Computed values

crystal & system & method & remark & ionization energy [eV] \\
\hline
MgZnPI & 2D sheet, ε_yy = +3%, other strain components zero, y in-plane and ⊥ shortest lattice vector & PBE+D3(BJ) & doubtful & 3.3 \\
Bi2Te3 (bismuth telluride) & 2D sheet & PBEsol & - & 5.4 \\
ScSbTe2Se & 2D sheet & PBE & doubtful & 5.8 \\
GaTe (gallium telluride) & 2D sheet & HSE06@PBE & - & 5.3 \\